Simulation summary

formula & case & theory & remark & result \\
\hline
rock-salt-structured MgO with Mg-site Be substitution (2 in 16 f.u.) & lowest arrangement found, stress-free, space group Cc & r2SCAN+rVV10 & not checked against measurements & fractional contribution of oxygen to the valence band edge 0.97; fractional contribution of oxygen to the conduction band edge 0.49; fractional contribution of magnesium to the conduction band edge 0.37; fractional contribution of beryllium to the conduction band edge 0.14 \\
rutile-type TiO$_2$ with 2 substitutional Y on the Ti sublattice and 1 vacancy on the O sublattice per 8-formula-unit cell & most stable configuration found, fully relaxed cell, orthorhombic Imm2 & r2SCAN+rVV10 & not checked against measurements & fractional contribution of oxygen to the valence band edge 0.99; fractional contribution of titanium to the conduction band edge 0.93; fractional contribution of oxygen to the conduction band edge 0.06 \\
rutile-type TiO$_2$ with 1 Zr substituted for Ti per 8 formula units & (110) film at -2% biaxial strain, space group Imm2 & r2SCAN+rVV10 & not checked against measurements; for one orientation of the dopants & fractional contribution of oxygen to the valence band edge 0.97; fractional contribution of titanium to the conduction band edge 0.92; fractional contribution of oxygen to the conduction band edge 0.07 \\
rutile TiO2 with 1 Sb for Ti and 1 N for O in 8 formula units & lowest arrangement found, stress-free, space group Imm2 & r2SCAN+rVV10 & not checked against measurements & fractional contribution of oxygen to the valence band edge 0.71; fractional contribution of nitrogen to the valence band edge 0.20; fractional contribution of titanium to the valence band edge 0.08; fractional contribution of titanium to the conduction band edge 0.82; fractional contribution of oxygen to the conduction band edge 0.11; fractional contribution of antimony to the conduction band edge 0.07 \\
TiO$_2$ (rutile) & (001) epi layer, imposed strain = 50% of the fully clamped value on WO$_2$, sp. gr. I-4 & r2SCAN+rVV10 & not checked against measurements & fractional contribution of oxygen to the valence band edge 0.94; fractional contribution of titanium to the valence band edge 0.06; fractional contribution of titanium to the conduction band edge 0.96 \\
layered Ruddlesden-Popper perovskite Sr$_2$TiO$_4$ & (001) layer biaxially strained by -1%, I4/mmm space group & r2SCAN+rVV10 & not checked against measurements & fractional contribution of oxygen to the valence band edge 0.97; fractional contribution of titanium to the conduction band edge 0.95 \\
La/Al co-doped SrTiO$_3$ perovskite (1 La replacing Sr and 1 Al replacing Ti per 4 f.u.) & most energetically favorable configuration examined, (001) film epitaxially constrained to the SrMoO$_3$ lattice, symmetry P1 & r2SCAN+rVV10 & not checked against measurements; for one orientation of the dopants & fractional contribution of oxygen to the valence band edge 0.97; fractional contribution of titanium to the conduction band edge 0.90; fractional contribution of oxygen to the conduction band edge 0.07 \\
a (001) superlattice of rutile TiO2 and SiO2 & 3 and 3 cation planes in turn, stress-free, space group Amm2 & r2SCAN+rVV10 & not checked against measurements & fractional contribution of oxygen to the valence band edge 0.99; fractional contribution of titanium to the conduction band edge 0.89; fractional contribution of oxygen to the conduction band edge 0.10 \\
ZnO (rock salt) & stress-free, space group Fm-3m & r2SCAN+rVV10 & not checked against measurements & fractional contribution of oxygen to the valence band edge 0.68; fractional contribution of zinc to the valence band edge 0.32; fractional contribution of zinc to the conduction band edge 0.63; fractional contribution of oxygen to the conduction band edge 0.37 \\
rutile TiO2 with 2 Ga for Ti and 1 W for Ti in 8 formula units & lowest arrangement found, stress-free, space group C2 & r2SCAN+rVV10 & not checked against measurements & fractional contribution of oxygen to the valence band edge 0.98; fractional contribution of titanium to the conduction band edge 0.51; fractional contribution of tungsten to the conduction band edge 0.31; fractional contribution of oxygen to the conduction band edge 0.14 \\
perovskite-phase SrHfO$_3$ with Ba occupying 2 of the Sr sites in 8 formula units & single stress-free SQS cell, P21/m & r2SCAN+rVV10 & not checked against measurements & fractional contribution of oxygen to the valence band edge 0.96; fractional contribution of hafnium to the conduction band edge 0.84; fractional contribution of strontium to the conduction band edge 0.08; fractional contribution of oxygen to the conduction band edge 0.06 \\
perovskite CaTiO$_3$ with 2 substitutional Nb_Ti and 1 V_Ca in 8 formula units & most stable arrangement identified, P1 cell fully relaxed at 0 GPa & r2SCAN+rVV10 & not checked against measurements & fractional contribution of oxygen to the valence band edge 0.96; fractional contribution of titanium to the conduction band edge 0.75; fractional contribution of niobium to the conduction band edge 0.17; fractional contribution of oxygen to the conduction band edge 0.06 \\
rock-salt-structured MgO with Mg-site Be substitution (1 in 16 f.u.) & monoclinic Cm-phase film, (001) orientation, biaxial strain of -1% & r2SCAN+rVV10 & not checked against measurements & fractional contribution of oxygen to the valence band edge 0.98; fractional contribution of oxygen to the conduction band edge 0.50; fractional contribution of magnesium to the conduction band edge 0.43; fractional contribution of beryllium to the conduction band edge 0.07 \\
lead- and tantalum-doped TiO$_2$ anatase (1 Pb and 2 Ta in place of titanium in 8 formula units) & most stable arrangement identified, P2 cell fully relaxed at 0 GPa & r2SCAN+rVV10 & not checked against measurements & fractional contribution of oxygen to the valence band edge 0.75; fractional contribution of lead to the valence band edge 0.21; fractional contribution of titanium to the conduction band edge 0.93 \\
rutile TiO$_2$ with 1 Ti replaced by Ca and 2 O by F in a supercell of 8 formula units & most stable arrangement identified, P1 cell fully relaxed at 0 GPa & r2SCAN+rVV10 & not checked against measurements & fractional contribution of oxygen to the valence band edge 0.96; fractional contribution of titanium to the conduction band edge 0.94; fractional contribution of oxygen to the conduction band edge 0.05 \\
rutile TiO2 with 2 La for Ti and 1 O vacancy in 8 formula units & lowest arrangement found, (101) film clamped to the lattice of MoO2, space group P1 & r2SCAN+rVV10 & not checked against measurements; the rutile cell is probably only metastable; the rutile cell is partly reconstructed; for one orientation of the dopants & fractional contribution of oxygen to the valence band edge 0.96; fractional contribution of titanium to the conduction band edge 0.90; fractional contribution of oxygen to the conduction band edge 0.08 \\
rutile-type TiO$_2$ with 2 substitutional Sc on the Ti sublattice and 1 vacancy on the O sublattice per 8-formula-unit cell & lowest-energy configuration found, (001) film under +2% biaxial strain, space group Imm2 & r2SCAN+rVV10 & not checked against measurements & fractional contribution of oxygen to the valence band edge 0.98; fractional contribution of titanium to the conduction band edge 0.89; fractional contribution of oxygen to the conduction band edge 0.09 \\
(Bi, Na) co-doped SrTiO$_3$ perovskite (1 Bi and 1 Na on Sr sites per 4 f.u.) & most stable configuration found, stress-free, Pm symmetry & r2SCAN+rVV10 & not checked against measurements & fractional contribution of oxygen to the valence band edge 0.95; fractional contribution of titanium to the conduction band edge 0.95 \\
rutile TiO2 with 1 Al for Ti and 1 interstitial H in 8 formula units & lowest arrangement found, (110) film clamped to the lattice of RuO2, space group P1 & r2SCAN+rVV10 & not checked against measurements & fractional contribution of oxygen to the valence band edge 0.99; fractional contribution of titanium to the conduction band edge 0.94; fractional contribution of oxygen to the conduction band edge 0.06 \\
(Sc, Sb) co-doped rutile TiO$_2$ with 4 Sc and 4 Sb on Ti sites in 8 formula units & lowest arrangement found, stress-free, space group Cmmm & r2SCAN+rVV10 & not checked against measurements & fractional contribution of oxygen to the valence band edge 1; fractional contribution of antimony to the conduction band edge 0.43; fractional contribution of oxygen to the conduction band edge 0.37; fractional contribution of scandium to the conduction band edge 0.20 \\
Ruddlesden-Popper Sr$_2$TiO$_4$ with 1 Sr replaced by Pb per 4 formula units & stress-free, space group Cm & r2SCAN+rVV10 & not checked against measurements & fractional contribution of oxygen to the valence band edge 0.65; fractional contribution of lead to the valence band edge 0.32; fractional contribution of titanium to the conduction band edge 0.95 \\
La/Ga co-doped SrTiO$_3$ perovskite (2 La replacing Sr and 2 Ga replacing Ti per 8 f.u.) & one quasi-random cell, stress-free, space group Amm2 & r2SCAN+rVV10 & not checked against measurements; its symmetry isn't settled & fractional contribution of oxygen to the valence band edge 0.97; fractional contribution of titanium to the conduction band edge 0.95 \\
perovskite phase of BaSnO$_3$ & (110) film at +2% biaxial strain, space group Cmmm & r2SCAN+rVV10 & not checked against measurements & fractional contribution of oxygen to the valence band edge 0.99; fractional contribution of tin to the conduction band edge 0.71; fractional contribution of oxygen to the conduction band edge 0.29 \\
perovskite SrTiO$_3$ with 1 Al substituting for Ti and 1 H interstitial per 4 formula units & most stable arrangement identified, P1 cell fully relaxed at 0 GPa & r2SCAN+rVV10 & not checked against measurements & fractional contribution of oxygen to the valence band edge 0.97; fractional contribution of titanium to the conduction band edge 0.95 \\
rock-salt-structured MgO with Mg-site Be substitution (4 in 16 f.u.) & (111) film in coherent epitaxy on NbN, one quasi-random atomic arrangement of symmetry P1 & r2SCAN+rVV10 & not checked against measurements; the rock-salt cell is probably only metastable; the rock-salt cell is far from its ideal form; for one orientation of the dopants & fractional contribution of oxygen to the valence band edge 0.97; fractional contribution of oxygen to the conduction band edge 0.57; fractional contribution of magnesium to the conduction band edge 0.35; fractional contribution of beryllium to the conduction band edge 0.08 \\
rutile TiO$_2$ with 1 Ti replaced by Be and 2 O by F in a supercell of 8 formula units & most stable of the configurations tested, unstressed, monoclinic Cm & r2SCAN+rVV10 & not checked against measurements & fractional contribution of oxygen to the valence band edge 0.94; fractional contribution of titanium to the conduction band edge 0.94; fractional contribution of oxygen to the conduction band edge 0.05 \\
rutile TiO2 & (101) film at +1% biaxial strain, space group P1 & r2SCAN+rVV10 & not checked against measurements; its symmetry isn't settled & fractional contribution of oxygen to the valence band edge 0.96; fractional contribution of titanium to the conduction band edge 0.96 \\
rutile TiO2 with 1 Mg for Ti and 1 O vacancy in 8 formula units & lowest arrangement found, (101) film clamped to the lattice of SnO2, space group P1 & r2SCAN+rVV10 & not checked against measurements; for one orientation of the dopants & fractional contribution of oxygen to the valence band edge 0.97; fractional contribution of titanium to the conduction band edge 0.95; fractional contribution of oxygen to the conduction band edge 0.05 \\
SrTiO$_3$–LaAlO$_3$ perovskite superlattice with (001) orientation & 1/1 cation-plane stacking, zero stress, P4bm symmetry & r2SCAN+rVV10 & not checked against measurements & fractional contribution of oxygen to the valence band edge 0.95; fractional contribution of titanium to the conduction band edge 0.96 \\
(Al, Ta) co-doped rutile TiO$_2$ with 1 Al and 1 Ta on Ti sites in 8 formula units & lowest-energy arrangement considered, 0% biaxial epitaxial strain, (001) film, space group Cm, No. 8 & r2SCAN+rVV10 & not checked against measurements & fractional contribution of oxygen to the valence band edge 0.98; fractional contribution of titanium to the conduction band edge 0.87; fractional contribution of oxygen to the conduction band edge 0.07; fractional contribution of tantalum to the conduction band edge 0.06 \\
perovskite-phase SrTiO$_3$ with Ba occupying 3 of the Sr sites in 4 formula units & lowest arrangement found, (111) film at -2% biaxial strain, space group Pm & r2SCAN+rVV10 & not checked against measurements; for one orientation of the dopants & fractional contribution of oxygen to the valence band edge 0.99; fractional contribution of titanium to the conduction band edge 0.91; fractional contribution of oxygen to the conduction band edge 0.06 \\
rutile TiO2 with 2 Al for Ti and 1 O vacancy in 8 formula units & lowest arrangement found, (101) film clamped to the lattice of MoO2, space group P1 & r2SCAN+rVV10 & not checked against measurements & fractional contribution of oxygen to the valence band edge 0.96; fractional contribution of titanium to the conduction band edge 0.89; fractional contribution of oxygen to the conduction band edge 0.09 \\